Computed values

When amorphous As42S58 is calculated with a learned potential, the mass density ρm is 3.027 g/cm3, the total atomic number density is 36.41 atoms/nm³ and the MCN is 2.422.

When glassy Si0.6Al0.4O1.035N0.51 is calculated with r2SCAN+rVV10 (remark: a learned potential made the glass), the material density is 2.853 g/cm3, the modulus of elasticity in tension is 151 GPa, the mean cation coordination number is 4.05, the average bond length d_avg is 1.732 Å and the formation energy per atom is -2.34 eV per atom.

We ran r2SCAN+rVV10 on glassy Hf0.61Lu0.39O0.722N0.722 (remark: a learned potential made the glass) and found that its material density is 9.970 g/cm3, its modulus of elasticity in tension is 152 GPa, its mean cation coordination number is 5.75, its average bond length d_avg is 2.188 Å and its formation energy per atom is -2.70 eV per atom.

We ran DFT (r2SCAN) on melt-quenched amorphous W32Mo28B40 (remark: a learned potential made the glass) and found that its material density is 12.39 g/cm3, its average coordination number Z is 11.2, its average bond length d_avg is 2.572 Å and its formation energy per atom is -0.0239 eV per atom.